transition-state theory on HSE06-D3(BJ)//r2SCAN+rVV10 gives the etch step (*O)3SiH + HCl(g) → (*O)3SiCl + H2(g) (HCl replacing H) on α-cristobalite SiO2(101) with 4.9 single silanols per nm² (1.63 nm² cell) (remark: r2SCAN+rVV10 missed its lab check on barriers) a log10 reaction rate (s⁻¹ per free site, from gas, 1 Torr, 25 °C) of -19.9, a log10 reaction rate (s⁻¹ per free site, from gas, 1 Torr, 250 °C) of -10.3, a log10 reaction rate (s⁻¹ per free site, from gas, 1 Torr, 600 °C) of -5.0, a log₁₀[k(25 °C)/s⁻¹] for reaction from the adsorbed complex of -17.8, a log₁₀[k(250 °C)/s⁻¹] for reaction from the adsorbed complex of -4.9 and a log₁₀[k(600 °C)/s⁻¹] for reaction from the adsorbed complex of 2.0.

transition-state theory on RPBE//r2SCAN+rVV10 gives the etch step (*Si)3SiH + HCl(g) → (*Si)3SiCl + H2(g) (HCl replacing H) on H-terminated Si(111) with one H per top-layer Si atom (periodic surface cell, 1.15 nm² in area) (remark: r2SCAN+rVV10 missed its lab check on barriers) a log10 of the rate per empty site in s⁻¹ for gas-phase reactant at 1 Torr crossing the barrier at 25 °C of -23.4, a log10 of the rate per empty site in s⁻¹ for gas-phase reactant at 1 Torr crossing the barrier at 250 °C of -12.0 and a log10 of the rate per empty site in s⁻¹ for gas-phase reactant at 1 Torr crossing the barrier at 600 °C of -5.8.

transition-state theory on HSE06-D3(BJ)//r2SCAN+rVV10 predicts that the etch step Cl2(g) → Cl (held as an anion, near the surface but with no covalent bond to it) + Cl (on the site's own Si and its neighbour Ge), with the surface's Si-Ge parted (the first reaction of Cl2 near the Si-Ge back bond of (*Ge)(*GeCl)(*Si)SiCl) on Si0.5Ge0.5(100)-(2×1) slab with every dimer atom bonded to a single Cl (periodic surface cell, 1.22 nm² in area) (remark: r2SCAN+rVV10 missed its lab check on barriers; another bond may react more easily; one random arrangement of the alloy) has a log10 of the rate per empty site in s⁻¹ for gas-phase reactant at 1 Torr crossing the barrier at 25 °C of -6.4, a log10 of the rate per empty site in s⁻¹ for gas-phase reactant at 1 Torr crossing the barrier at 250 °C of -2.6, a log10 of the rate per empty site in s⁻¹ for gas-phase reactant at 1 Torr crossing the barrier at 600 °C of -0.4, a log10 of the rate coefficient in s⁻¹ for crossing the activation barrier from the adsorbed state, 25 °C of 0.2 and a log10 of the rate coefficient in s⁻¹ for crossing the activation barrier from the adsorbed state, 250 °C of 5.2.